First-principles data

| Crystal | Symmetry | Case | Functional | Result | measured |
|---|---|---|---|---|---|
| LiOH (lithium hydroxide) | P4/nmm, #129 | [100] axis strained uniaxially by +1.5% | DFT-LDA | calculated minimum vertical band gap 4.102 eV | - |
| Ba₂ScNbO₆ | P4/mmm, #123 | - | SCAN | mean atomic volume 14.1 Å³/atom | - |
| NaZnHBr₂ | Pmmm, #47 | - | DFT (PBEsol) | mean atomic volume 19.4 Å³/atom | - |
| Mg₂GeSiO₆ | R3, #146 | under biaxial strain of +1% in the (0001) plane, other dimensions fixed | r2SCAN meta-GGA | calculated minimum vertical band gap 5.218 eV | - |
| MnGa₂SiO₆ | P6̄m2, #187 | - | DFT (PBEsol) | mean atomic volume 10.5 Å³/atom | - |
| AuVO₂ | R3̄m, #166 | - | r2SCAN meta-GGA | net magnetic moment μ 0.27 μB per atom | - |
| rutile titania | P4₂/mnm, #136 | +3% shear, axes [100] and [001] | GLLB-SC | calculated VBM–CBM gap 3.80 eV | unstrained TiO2 (rutile, P42/mnm): band gap = 3.03 eV (direct forbidden) |
| SnSiO₄ | Pc, #7 | -2% equibiaxial strain in (001) | DFT-LDA | mean atomic volume 14.7 Å³/atom | - |
| PbSi₃CGe₃ | Pmm2, #25 | -1% equibiaxial strain in (100) | DFT (PBEsol) | DOS within ~0.2 eV of E_F 0.227 states/eV per atom; strain energy per atom 2.103 meV/atom; average in-plane stress (tensile positive) -1.587 GPa | - |
| WC-type niobium mononitride | - | [0001] axis strained uniaxially by +1% | LDA+SOC | DOS within ~0.2 eV of E_F 0.116 states/eV per atom | - |
| Pb₂CdSe₃ | P3̄m1, #164 | - | RPBE | C33 67.25 GPa; C44 23.21 GPa; Poisson's ratio (Hill) 0.311; longitudinal sound velocity v_l (polycrystalline) 3.113 km/s; v_t (polycrystal) 1.631 km/s; Debye characteristic temperature from elastic data 176.2 K | - |
| Cu₂PH | P6̄m2, #187 | pressure: 6 GPa | CHGNet 0.3.0 (machine-learned potential) | mean atomic volume 13.4 Å³/atom | - |